Simulation summary

compound & symmetry & method & result \\
\hline
yttrium nickel ruthenium arsenide Y2Ni3RuAs4 & P-4m2, tetragonal & DFT (r2SCAN) & electron occupation of the 4d subshell per yttrium atom 2.2; Y 4d-band center vs. E_F (occupied states) -3.26 eV; electron occupation of the 3d subshell per nickel atom 8.8; Ni 3d-band center vs. E_F (occupied states) -2.55 eV; electron occupation of the 4d subshell per ruthenium atom 7.4; Ru 4d-band center vs. E_F (occupied states) -2.62 eV \\
F5H4N3O2S & P21/m, monoclinic & r2SCAN+rVV10 & electron occupation of the 2p subshell per nitrogen atom 3.2; occupied N 2p band center relative to the valence band maximum -5.54 eV; electron occupation of the 1s subshell per hydrogen atom 0.4; occupied H 1s band center relative to the valence band maximum -7.11 eV; electron occupation of the 3p subshell per sulfur atom 1.3; occupied S 3p band center relative to the valence band maximum -9.57 eV \\
sodium manganese hafnium sulfide NaMnHfS4 & Cm, monoclinic & DFT (r2SCAN) & electron occupation of the 3d subshell per manganese atom 5.2; Mn 3d-band center vs. E_F (occupied states) -3.58 eV; electron occupation of the 5d subshell per hafnium atom 2.6; electron occupation of the 3p subshell per sulfur atom 4.8; S 3p-band center vs. E_F (occupied states) -3.25 eV \\
La2RuIrIn4 intermetallic & Amm2, orthorhombic & DFT (r2SCAN) & electron occupation of the 5d subshell per lanthanum atom 2.1; La 5d-band center vs. E_F (occupied states) -2.80 eV; electron occupation of the 4f subshell per lanthanum atom 0.3; La 4f-band center vs. E_F (occupied states) -1.70 eV; electron occupation of the 4d subshell per ruthenium atom 7.5; Ru 4d-band center vs. E_F (occupied states) -1.97 eV \\
Cs2RbRhCl6 & Fm-3m & r2SCAN+rVV10 & electron occupation of the 5p subshell per cesium atom 6.0; occupied Cs 5p band center relative to the valence band maximum -6.99 eV; electron occupation of the 4p subshell per rubidium atom 6.0; occupied Rb 4p band center relative to the valence band maximum -9.61 eV; electron occupation of the 4d subshell per rhodium atom 7.6; occupied Rh 4d band center relative to the valence band maximum -1.90 eV \\
cesium copper thorium selenide CsCuThSe3 & Cmcm, orthorhombic & r2SCAN+rVV10 & electron occupation of the 5p subshell per cesium atom 6.0; occupied Cs 5p band center relative to the valence band maximum -8.18 eV; electron occupation of the 3d subshell per copper atom 9.8; occupied Cu 3d band center relative to the valence band maximum -1.53 eV; electron occupation of the 6d subshell per thorium atom 2.4; electron occupation of the 5f subshell per thorium atom 0.7 \\
C28H24N4O14S6 & P-1, triclinic & r2SCAN+rVV10 & electron occupation of the 2p subshell per carbon atom 2.7; occupied C 2p band center relative to the valence band maximum -5.31 eV; electron occupation of the 1s subshell per hydrogen atom 0.6; occupied H 1s band center relative to the valence band maximum -6.02 eV; electron occupation of the 2p subshell per oxygen atom 4.5; occupied O 2p band center relative to the valence band maximum -4.12 eV \\
tantalum nickel boride Ta4NiB & P4/mcc, tetragonal & DFT (r2SCAN) & electron occupation of the 5d subshell per tantalum atom 4.0; Ta 5d-band center vs. E_F (occupied states) -2.35 eV; electron occupation of the 3d subshell per nickel atom 8.7; Ni 3d-band center vs. E_F (occupied states) -2.61 eV; electron occupation of the 2p subshell per boron atom 2.6; B 2p-band center vs. E_F (occupied states) -3.41 eV \\
TaFePd6 intermetallic & P4/mmm, tetragonal & DFT (r2SCAN) & electron occupation of the 5d subshell per tantalum atom 3.6; Ta 5d-band center vs. E_F (occupied states) -3.70 eV; electron occupation of the 3d subshell per iron atom 6.3; Fe 3d-band center vs. E_F (occupied states) -4.18 eV; electron occupation of the 4d subshell per palladium atom 9.3; Pd 4d-band center vs. E_F (occupied states) -3.50 eV \\
lanthanum actinium chromium oxide LaAcCr2O8 & I-4m2, tetragonal & r2SCAN+U & electron occupation of the 5d subshell per lanthanum atom 1.0; occupied La 5d band center relative to the valence band maximum -4.53 eV; electron occupation of the 4f subshell per lanthanum atom 0.2; occupied La 4f band center relative to the valence band maximum -3.57 eV; electron occupation of the 3d subshell per chromium atom 3.9; occupied Cr 3d band center relative to the valence band maximum -4.98 eV \\
CCa10O27P6 & P1, triclinic & DFT (r2SCAN) & electron occupation of the 2p subshell per carbon atom 1.4; occupied C 2p band center relative to the valence band maximum -5.95 eV; electron occupation of the 3p subshell per phosphorus atom 1.0; occupied P 3p band center relative to the valence band maximum -4.88 eV; electron occupation of the 2p subshell per oxygen atom 5.1; occupied O 2p band center relative to the valence band maximum -2.58 eV \\
FeTaSe4 & P2/m & r2SCAN+rVV10 & electron occupation of the 3d subshell per iron atom 6.2; Fe 3d-band center vs. E_F (occupied states) -4.41 eV; electron occupation of the 5d subshell per tantalum atom 3.7; electron occupation of the 4p subshell per selenium atom 4.5; Se 4p-band center vs. E_F (occupied states) -3.12 eV \\
InLi4O6Sb & C2, monoclinic & DFT (r2SCAN) & electron occupation of the 5p subshell per antimony atom 1.1; occupied Sb 5p band center relative to the valence band maximum -3.97 eV; electron occupation of the 2p subshell per oxygen atom 5.1; occupied O 2p band center relative to the valence band maximum -1.80 eV \\
nickel diselenide (NiSe2) & P-3m1, trigonal & r2SCAN+rVV10 & electron occupation of the 3d subshell per nickel atom 8.6; Ni 3d-band center vs. E_F (occupied states) -2.88 eV; electron occupation of the 4p subshell per selenium atom 4.3; Se 4p-band center vs. E_F (occupied states) -3.83 eV \\
ZrTi4S8 & R-3m & DFT (r2SCAN) & electron occupation of the 4d subshell per zirconium atom 2.8; electron occupation of the 3d subshell per titanium atom 2.7; Ti 3d-band center vs. E_F (occupied states) -3.36 eV; electron occupation of the 3p subshell per sulfur atom 4.6; S 3p-band center vs. E_F (occupied states) -4.14 eV \\
Gd2ThMg intermetallic & P4/mmm, tetragonal & DFT (r2SCAN) & electron occupation of the 5f subshell per thorium atom 0.4; Th 5f-band center vs. E_F (occupied states) -0.64 eV \\